First-principles data

Q: What does vdW-DF give for rhombohedral Mg2CaHgO4 (R3m, no. 160)?
A: The computed band gap is 1.46 eV.

Task: estimate the AM05 result for zincblende boron phosphide (+0.8% biaxial strain in the (001) plane).
Answer: computed band gap 1.01 eV
As measured, unstrained BP (zinc blende, F-43m) has a band gap of 2.0 eV.

Q: What does HSE06@PBE give for monoclinic LaYNb2O8 (C2, no. 5) (+3.38% shear strain between [001] and [010])?
A: The computed band gap is 5.73 eV.

Task: estimate the PBE result for perovskite-type rubidium niobate (Amm2, no. 38).
Answer: computed band gap 2.41 eV

Q: What does HSE06@PBE give for α-calcium fluoride?
A: The computed band gap is 9.22 eV.
In experiments on CaF2 (Fm-3m), the band gap is 12.0 eV (fluorite).

Q: What does PW91 give for AlSb (F-43m)?
A: The computed band gap is 1.25 eV.
In the lab, it shows a band gap of 1.65 eV (indirect).

Task: estimate the PBEsol result for monoclinic SnGeSiSe6 (P2, no. 3) (-0.8% biaxial strain in the (100) plane).
Answer: computed band gap 0.33 eV

Q: What does r2SCAN give for tetragonal TlInAs2 (P4/mmm, no. 123)?
A: The computed band gap is 0.00 eV.

Task: estimate the revPBE+D3 result for hexagonal AlBNP (P-6m2, no. 187) (-2.4% biaxial strain in the (0001) plane, other dimensions held).
Answer: computed band gap 0.62 eV

Task: estimate the PBE result for orthorhombic Sn2CSi5 (Cmm2, no. 35) (-2.25% uniaxial strain along [010]).
Answer: computed band gap 0.00 eV

Task: estimate the r2SCAN result for monoclinic ordered PbS0.5Te0.5 (C2/m, no. 12).
Answer: computed band gap 0.79 eV

Task: estimate the PBEsol result for tetragonal NaSnHBr2 (P4/mmm, no. 123).
Answer: computed band gap 0.00 eV